Calculated properties

Crystal	Symmetry	System	Method	Result
La3Pt4Ge2(001) slab	C2/m, monoclinic	16.5 Å film	r2SCAN meta-GGA	mean NN distance 2.645 Å; slab thickness d between the centres of the outermost atoms 14.01 Å; min. internuclear distance 2.400 Å
Ba2Pt3(110) slab	Cmce, orthorhombic	7.3 Å film	r2SCAN meta-GGA	mean NN distance 2.792 Å; slab thickness d between the centres of the outermost atoms 6.646 Å; min. internuclear distance 2.596 Å
ordered Zr0.5Ti0.5PtSi(11-20) slab	R3m, rhombohedral	8.4 Å film	r2SCAN meta-GGA	mean NN distance 2.487 Å; slab thickness d between the centres of the outermost atoms 6.629 Å; min. internuclear distance 2.390 Å
Mn3Ga2Al	Cmmm	(100) surface, 7.6 Å film	r2SCAN meta-GGA	mean NN distance 2.651 Å; slab thickness d between the centres of the outermost atoms 6.010 Å; min. internuclear distance 2.636 Å
Pd5CuIn4(110) slab	P4/mmm, tetragonal	6.8 Å film	r2SCAN meta-GGA	mean NN distance 2.700 Å; slab thickness d between the centres of the outermost atoms 4.989 Å; min. internuclear distance 2.576 Å
Zr3Sn(111) slab	Pm-3m, cubic	10.2 Å film	r2SCAN meta-GGA	mean NN distance 3.070 Å; slab thickness d between the centres of the outermost atoms 8.123 Å; min. internuclear distance 3.053 Å
PtNiSi(100) slab	P4/nmm, tetragonal	12.4 Å film	r2SCAN meta-GGA	mean NN distance 2.315 Å; slab thickness d between the centres of the outermost atoms 10.63 Å; min. internuclear distance 2.268 Å
Al	-	slab model of the (10-11) surface, about 11 Å thick, with Cu for the outermost Al	GGA-PBEsol	mean NN distance 2.575 Å; vertical height h between the lowest and highest atoms 8.417 Å; distance from a substituted site to the nearest host atom in the film 2.508 Å
tetragonal V5Si3(101) slab	-	10.4 Å film	r2SCAN meta-GGA	mean NN distance 2.437 Å; slab thickness d between the centres of the outermost atoms 9.045 Å; min. internuclear distance 2.369 Å
EuI2	P21/c	(001) surface, 7.7 Å film	GGA-PBEsol	mean NN distance 3.075 Å; slab thickness d between the centres of the outermost atoms 7.219 Å; min. internuclear distance 3.007 Å
AuSn(001) slab	Pnma, orthorhombic	11.1 Å film	GGA-PBEsol	mean NN distance 2.801 Å; slab thickness d between the centres of the outermost atoms 9.172 Å; min. internuclear distance 2.769 Å
Ta4SnC2P(11-20) slab	P-6m2, hexagonal	8.1 Å film	r2SCAN meta-GGA	mean NN distance 2.275 Å; slab thickness d between the centres of the outermost atoms 7.031 Å; min. internuclear distance 2.071 Å